With DFT (r2SCAN), we obtain for Ta2NiMo6 (C2/m) a density of 11.73 g/cm³, a mean distance to the nearest neighbour of 2.676 Å, a lattice constant a of 13.21 Å, a lattice constant b of 4.460 Å, a lattice constant c of 5.156 Å and a β of the conventional cell of 111.8 °.

With DFT (PBEsol), we obtain for Y3Ir3Sn (Cmcm) a density of 10.83 g/cm³, a mean distance to the nearest neighbour of 2.706 Å, a lattice constant a of 4.349 Å, a lattice constant b of 10.21 Å, a lattice constant c of 13.28 Å and a mean distance from the Ir site to its first shell of neighbours of 2.552 Å.

Calculations on Nb3Mo13 (Amm2) with DFT (r2SCAN) yield a density of 9.882 g/cm³, a mean distance to the nearest neighbour of 2.735 Å, a lattice constant a of 8.964 Å, a lattice constant b of 6.357 Å, a lattice constant c of 9.000 Å and a mean distance from the Nb site to its first shell of neighbours of 2.843 Å.

Calculations on Cd2LaPt (Cmcm) with DFT (r2SCAN) yield a density of 9.942 g/cm³, a mean distance to the nearest neighbour of 2.882 Å, a lattice constant a of 4.303 Å, a lattice constant b of 10.11 Å, a lattice constant c of 8.580 Å and a mean distance from the Cd site to its 12 nearest neighbours of 3.222 Å.

Calculations on LiMgPtPb (F-43m) with DFT (r2SCAN) yield a density of 10.07 g/cm³, a mean distance to the nearest neighbour of 2.853 Å, a lattice constant a of 6.589 Å and a mean distance from the Pb site to its 8 nearest neighbours of 2.853 Å.

Calculations on Mg4SnS3Te2 (R3m) with r2SCAN+rVV10 yield a density of 4.273 g/cm³, a mean distance to the nearest neighbour of 2.734 Å, a lattice constant a of 3.942 Å, a lattice constant c of 49.15 Å and a mean distance from the Mg site to its 6 nearest neighbours of 2.763 Å.

Calculations on SnPt2Se6 (C2/m) with r2SCAN+rVV10 yield a density of 7.697 g/cm³, a mean distance to the nearest neighbour of 2.532 Å, a lattice constant a of 11.87 Å, a lattice constant b of 3.751 Å, a lattice constant c of 10.39 Å and a β of the conventional cell of 113.6 °.

Calculations on Hf3Ta2WN6 (P3m1) with DFT (r2SCAN) yield a density of 14.73 g/cm³, a mean distance to the nearest neighbour of 2.198 Å, a lattice constant a of 3.006 Å, a lattice constant c of 16.79 Å and a mean distance from the W site to its 6 nearest neighbours of 2.168 Å.